HfCuGa (P6₃mc) was studied in r²SCAN, where its elastic modulus c11 equals 256 GPa, its elastic modulus c12 equals 95.3 GPa, its elastic modulus c13 equals 76.0 GPa, its elastic modulus c33 equals 227 GPa and its elastic modulus c44 equals 103 GPa. VW₃P₈ (Cm) was studied in r²SCAN, where its shortest P–P distance equals 2.19 Å, its dNN(V–P) equals 2.41 Å and its dNN(W–P) equals 2.47 Å.